Compound, Symmetry, Case, Theory, Result
Nb4Al, I4/m, -, optB86b-vdW, electronic density of states near the Fermi level (within about 0.2 eV) 1.208 states/eV per atom
NiPt3Fe2, C2/m, -, N12, electronic density of states near the Fermi level (within about 0.2 eV) 0.949 states/eV per atom; spin polarization near EF -53.87 %; max. atomic spin moment ms 2.829 μB
TiZrZn2, P4mm, on the lattice of Mg2ZrTi, DFT-r2SCAN, electronic density of states near the Fermi level (within about 0.2 eV) 0.712 states/eV per atom; mean magnitude of the group velocity on the Fermi surface 3.815 10⁵ m/s; direction-averaged Drude plasma frequency 4.449 eV; basal-plane Drude plasma energy ħω_p 4.776 eV; Drude ħω_p (c-axis component) 3.708 eV; (ρλ)_avg over directions 13.89 10⁻¹⁶ Ω m²
PbLu2I2, R-3m, -2.25% biaxial strain in the (0001) plane, rVV10, electronic density of states near the Fermi level (within about 0.2 eV) 0.235 states/eV per atom; strain energy Es 7.074 meV atom⁻¹; average of the two in-plane principal stresses (tension taken as positive) -1.354 GPa